Simulation summary

[LAK on r²SCAN geometries] amorphous InGaZnO_x (In/Ga/Zn molar ratio 2/1/1), O atom (bonded to 3 In and 1 Ga; to 2 In and 1 Ga without the defect; 3.37 Å from the defect) at an O vacancy holding one H (charge -1; as H on metal; the missing O was bonded to 1 In, 1 Ga and 1 Zn; nearest metals In at 2.2 Å, In at 2.6 Å, Ga at 3.3 Å, Zn at 3.6 Å and Ga at 3.8 Å) (remark: such values missed their lab check; a learned potential made the glass; it may ionize in a larger cell; metals trap two of the electrons, and in HSE06 such forms are almost never as stable as charge +1; includes a lasting rearrangement of the glass): quadrupole coupling C_Q of ¹⁷O = -3.21 MHz
[DFT (r2SCAN)] monoclinic InGaZnO₄ (IGZO) (P2/m), defect pair of hydrogen in an interstitial position and the gallium vacancy, ordered cation arrangement, net magnetization 1 μB (q = +1), 0 μB (q = 0) (remark: one charge is never the lowest (negative U); the spin is unsure; such values missed their lab check): effective phonon energy (charge +1, along the +1/0 configuration coordinate) = 22 meV, relaxation energy (charge 0, from the geometry of charge +1) = 1.16 eV, Huang Rhys factor (charge 0, from the geometry of charge +1) = 39, effective phonon energy (charge 0, along the +1/0 configuration coordinate) = 26 meV
[ωB97M-V//ωB97X-D3(BJ)] the gas-phase dissociation TeH(tBu)⁻ (in loosely held pieces) → Te(tBu) + H⁻ (remark: not checked against measurements): dissociation energy at 0 K = 2.18 eV
[r²SCAN+rVV10] vacuum-separated ZrO₂ (011) slab containing 8 cation planes and constructed from the non-centrosymmetric orthorhombic structure (space group Pca2_1), polar axis along c, 1×2 supercell, 1 O²⁻ transferred from the negative to the positive surface per 76 Å² (remark: not checked against measurements): mean bond length of O bound to 2 cations (at the polarization's negative face) = 2.03 Å, mean Bader charge of O bound to 2 cations (at the polarization's negative face) = -1.27 e, mean bond length of O bound to 3 cations (at the polarization's negative face) = 2.13 Å, mean Bader charge of O bound to 3 cations (at the polarization's negative face) = -1.32 e
[HSE06 (relaxed in HSE06)] O-site F in amorphous Ga-Zn mixed oxide ([Ga]:[Zn] = 1:2), O site originally coordinated by four Zn atoms at 1.95, 1.97, 2.00 and 2.02 Å (remark: a learned potential made the glass; not checked against measurements; one site in one model; includes a lasting rearrangement of the glass): transition level below conduction band (+1/-1) = -0.69 eV
[optB88-vdW//r²SCAN+rVV10] (0001) face of beta-Si₃N₄ with a mixed termination of 6.0 Cl and 6.0 NH per square nanometre, aniline adsorbed, surface cell area 1.50 nm² (remark: not checked against measurements): molecular adsorption energy (negative if bound) = -0.51 eV
[ωB97M-V//ωB97X-D3(BJ)] the gas-phase dissociative ionization e⁻ + AlMe(nPr) → AlMe + nPr⁺ (rearranged) + 2 e⁻ (remark: not checked against measurements): thermochemical threshold energy at 0 K = 8.62 eV
[r²SCAN on HSE06 geometries] rutile titanium dioxide, aluminum replacing titanium, charge +1, spin 1, about Cs symmetry, nucleus: Al with 6 O at 1.87 to 1.95 Å, part of the defect, 1.95 Å from the atom with the most spin (remark: the isotropic part lacks core polarization): isotropic ²⁷Al hyperfine coupling a = -19.1 MHz, axial ²⁷Al hyperfine coupling b (A∥ = a + 2b) = -0.48 MHz
[binary-encounter-Bethe (BEB) theory on Hartree-Fock orbitals with an ωB97M-V threshold] gaseous CH2CHO, name: vinoxy radical (remark: not checked against measurements): total electron-impact ionization cross section at 100 eV = 5.63 Å², total electron-impact ionization cross section at 200 eV = 4.68 Å², total electron-impact ionization cross section at 500 eV = 2.85 Å², total electron-impact ionization cross section at 1000 eV = 1.75 Å²
[HSE06 on r²SCAN geometries] amorphous InGaZnO_x (In/Ga/Zn molar ratio 2/1/2), O atom (neighbours Zn at 1.90 Å (which has 3 O), In at 2.21 Å (4 O), In at 2.27 Å (4 O), In at 2.37 Å (6 O); 2.87 Å from the defect) at an O vacancy (charge +1; the missing O was bonded to 1 In and 3 Zn; nearest metals In at 2.2 Å, Zn at 2.2 Å, Zn at 2.3 Å, Zn at 2.5 Å and Zn at 3.7 Å) (remark: not checked against measurements; a learned potential made the glass; it may ionize in a larger cell; this form is never the stable one in HSE06): isotropic ¹⁷O hyperfine coupling = -104 MHz, principal ¹⁷O hyperfine value (smallest in size) = -92.0 MHz, principal ¹⁷O hyperfine value (middle in size) = -93.0 MHz, principal ¹⁷O hyperfine value (largest in size) = -126 MHz
[DFT (r2SCAN)] wurtzite GaN with 16.7% Be and 16.7% Sn on the cation sublattice, 0 GPa, Ga₃₂Be₈Sn₈N₄₈ quasirandom supercell, single configuration (remark: not checked against measurements): lattice constant a = 3.182 Å, lattice constant c = 5.167 Å
[ωB97M-V//ωB97X-D3(BJ)] gas-phase dissociation Hdmamp⁺ → (CH3)2NCHC(CH3)2OH⁺ + H, parent molecule: 1-dimethylamino-2-methyl-2-propanol (remark: not checked against measurements): dissociation energy at 0 K = 1.61 eV
[r²SCAN+rVV10] short-circuited SrRuO₃/BaTiO₃/SrRuO₃ (001) capacitor with a tetragonal P4mm film and SrO-terminated electrodes, 9 cation planes thick, ending in TiO2, cubic perovskite SrRuO3 strained to fit the film, abrupt single-domain model, polarity named as it started, planes counted from the interface that the polarization points away from (remark: not checked against measurements; the film lost most of its polarization as it relaxed): mean cation Bader charge in cation plane 7 = 2.31 e, mean cation Bader charge in cation plane 8 = 1.56 e, mean cation Bader charge in cation plane 9 = 2.30 e
[DFT (r2SCAN)] amorphous InGaZnO_x (In/Ga/Zn molar ratio 2/2/1), O atom (bonded to 1 In, 1 Ga and 1 Zn; 3.48 Å from the defect) at interstitial H (charge +1; as a hydroxyl; nearest metals Zn at 2.5 Å, Zn at 2.6 Å, Ga at 2.7 Å, In at 2.7 Å and In at 2.9 Å) (remark: such values missed their lab check; a learned potential made the glass): quadrupole coupling C_Q of ¹⁷O = 5.80 MHz, field-gradient asymmetry η = 0.31
[hybrid DFT (HSE06)] diamond (carbon), aluminum in an interstitial position (remark: a lower state may be missing; not converged with the cell's size; this method missed its lab check on levels): zero phonon line (electron capture at charge 0) = 2.90 eV, relaxation energy (electron capture at charge 0) = 0.37 eV, mean phonon energy (electron capture at charge 0) = 90 meV, lower bound on the Huang Rhys factor (electron capture at charge 0) = 4.1, classical barrier to nonradiative capture (electron capture at charge 0) = 4.39 eV, emission peak if radiative (electron capture at charge 0) = 2.53 eV
[transition-state theory on ωB97M-V//PBE0-D3(BJ)] gas-phase reaction Ga(NEtMe)3 + H2O → Ga(NEtMe)2(OH) + HNEtMe (remark: not checked against measurements; the saddle lies below the separated products; the reactants first form a complex; the barrier from the reactants' complex may be much higher): log10 of the rate per molecule in s⁻¹ under 100 Pa of the co-reactant (200 °C) = 4.4, log10 of the rate per molecule in s⁻¹ under 100 Pa of the co-reactant (300 °C) = 4.0, log10 of the rate per molecule in s⁻¹ under 100 Pa of the co-reactant (400 °C) = 3.6
[DFT (r2SCAN)] o-hafnium oxide (Pca2₁), scandium replacing hafnium, minimum-energy configuration at every charge state (remark: not checked against measurements): relaxation volume (charge -1, Fermi level at the valence band top) = 1.0 Å³, relaxation volume (charge -1, Fermi level at the conduction band bottom) = -0.8 Å³, slope of the formation energy with tensile biaxial strain in the (001) plane (charge -1, Fermi level at the valence band top) = -5 meV/%, slope of the formation energy with tensile strain under uniaxial stress along [100] (charge -1, Fermi level at the valence band top) = 20 meV/%
[transition-state theory on r²SCAN+rVV10] bare Cu(111), reaction Hf(NMe2)4 → C8H23HfN4* + H* (by C-H scission; Hf(NMe2)4 = tetrakis(dimethylamido)hafnium) at a full inhibitor layer of benzenethiol (bound by PhSH → C6H5S* + ½ H2; 5.4 per nm²), less one molecule per cell,, 1.48 nm² cell, gas at 10 Pa (remark: not checked against measurements; a higher saddle may lie on the way; a product has no bond to the surface, and might desorb; a surface atom is drawn up, over an unknown barrier; an unconfirmed saddle; assumes that the H is carried off; the inhibitors move aside, over an unknown barrier; with estimated vibrations): log10 of the net rate per site in s⁻¹, ignoring competing reactions (150 °C) = -31.9, log10 of the net rate per site in s⁻¹, ignoring competing reactions (250 °C) = -26.8, log10 of the net rate per site in s⁻¹, ignoring competing reactions (350 °C) = -23.4
[rev-vdW-DF2] the reaction Ti(NH2)F* → TiF* + NH2* on N/Ti-terminated TiN(100) (remark: the saddle is mainly another motion than the bond's breaking): Ti-N distance in the transition state (breaking bond) = 3.44 Å, magnitude of the transition state's imaginary frequency (rigid slab) = 145 cm-1, net Bader charge on the adsorbate in the transition state = 0.09 e, zero-point correction to the forward barrier = -0.04 eV
[B2GP-PLYP-D3(BJ)//ωB97X-D3(BJ)] gas-phase dissociative electron attachment e⁻ + MoCp2Cl2 → MoCpCl2 + Cp⁻ (remark: not checked against measurements): thermochemical threshold energy at 0 K = 1.30 eV
[r²SCAN+rVV10] tetragonal P42/nmc phase of HfO₂ with Sn on 3.12% of the cation sublattice and charge-uncompensated vacancies on 3.12% of the O sublattice, 0 GPa, Hf₃₁SnO₆₂ quasirandom supercell, single configuration (remark: the cell is held, and may deform if free): effective polar phonon frequency = 172 cm-1
[DFT (r2SCAN)] W at the [12̄10](101̄2) STGB in hcp Ru (tilt axis [12̄10], boundary plane (101̄2)), X_Ru substitutional at the GB, distance to GB plane 1.9 Å, one X atom per 0.69 nm² (remark: this method missed its lab check): segregation energy from a substitutional site in bulk Ru (negative if bound) = -0.05 eV
[ωB97M-V/SMD//B3LYP-D4 with no outer waters] aqueous [TaF2(OH)4]⁻, octahedral, singlet: intrinsic atomic orbital charge on Ta = 2.06 e, mean intrinsic atomic orbital charge per F ligand = -0.59 e, mean intrinsic atomic orbital charge per hydroxide ligand = -0.47 e, intrinsic atomic orbital charge on the most positive H = 0.406 e
[rev-vdW-DF2] bond scission of adsorbed CH₃CH₂CH₂C that gives CH₃CH₂CHC* and H* on cobalt (0001): C-H distance in the transition state (breaking bond) = 1.56 Å, magnitude of the transition state's imaginary frequency (rigid slab) = 873 cm-1, net Bader charge on the adsorbate in the transition state = -0.54 e, zero-point correction to the forward barrier = -0.14 eV